Simulation summary

formula & symmetry & case & theory & remark & result \\
\hline
Fe15CoP64 & C2, monoclinic & - & r²SCAN & - & calculated VBM–CBM gap 0.00 eV \\
Ag24S8ClF7 & R3 & - & HSE06 & - & calculated VBM–CBM gap 1.58 eV \\
Y4As3 & I-43d & (211) surface & r²SCAN & on the second side of (211), next to Y & DFT-r2SCAN reaction barrier for CH4 dissociation starting from the free molecule and clean surface 0.454 eV; r²SCAN barrier height ΔE‡ for dissociating adsorbed CH4 0.69 eV; r2SCAN transition-state energy for CH4 dissociation 0.45 eV; r2SCAN energy of CH4 fragments coadsorbed on neighboring sites -1.31 eV \\
Zr2ON2 & C2/m & - & HSE06 & - & formation enthalpy -2.21 eV/atom \\
ZnInGaS4 & I-4, tetragonal & - & r²SCAN & - & shear modulus G 25 GPa; Young's modulus 62 GPa \\
GaMoO4 (31-1) surface & C2/m, monoclinic & - & r2SCAN+U+rVV10 & - & surface formation energy 1.32 J/m^2 \\
CaGa2S4 (calcium thiogallate) & P21/c, monoclinic & magnesium atom occupying a gallium lattice site & the study of a defect (r2SCAN, against HSE06's band edges, with one trapped carrier's self-interaction removed) & - & mid-gap defect formation energy in the most favourable chemical-potential limit 0.30 eV \\
CdIn2GeN4 & I-42m, tetragonal & - & r2SCANh & - & calculated VBM–CBM gap 1.08 eV \\
EuGd2BeO5 & P21/c, monoclinic & - & r²SCAN & the magnetic order is undecided & total magnetic moment per atom 0.78 Bohr magnetons per atom \\
CaCr4C4 & I4/m, tetragonal & - & r²SCAN & - & B0 188 GPa \\
La2Al7 & C2/m, monoclinic & - & r²SCAN & - & calculated VBM–CBM gap 0.00 eV \\
K2CdGeTe4 & I-42m & - & r²SCAN & - & total magnetic moment per atom 0.00 Bohr magnetons per atom \\